| Formula | Space group | System | Method | Remark | Result |
|---|---|---|---|---|---|
| ZrTiC2 | P2/m | - | PBEsol | - | average volume per atom 11.6 Å^3/atom |
| SrRuPt intermetallic | Imma, orthorhombic | - | PBE | - | density of electronic states g(E) within roughly 0.2 eV on either side of the Fermi level 0.705 states/eV per atom |
| LaTaO4 | Pmn21 | on the lattice of LuTaO4 | SevenNet-0 (machine-learned potential) | - | lowest optical phonon frequency at Γ (imaginary shown as negative) -25.72 cm^-1 |
| ordered Hf0.5Zr0.5O2 | P-4m2, tetragonal | - | GLLB-SC | doubtful | hole effective mass m_h* harmonically averaged over directions 1.734 m₀ |
| tungsten(IV) sulfide | - | 2D sheet, +0.75% biaxial strain in its plane | PBE | - | electron affinity (EA) 4.03 eV |
| YHfNO2 | Pmma, orthorhombic | - | mBJ | - | electron band mass 0.59 m₀ |
| ordered Hf0.5Zr0.5Cl3 | P312, trigonal | at 1.5 GPa | PBE+D3(BJ) | - | ΔV/V_0 -5.397 % |
| CdMnO3 (cadmium manganese oxide) | I4/mcm, tetragonal | - | PET-OMat-S (machine-learned potential) | - | maximum zone-centre vibrational frequency of the computational cell 626.3 cm^-1 |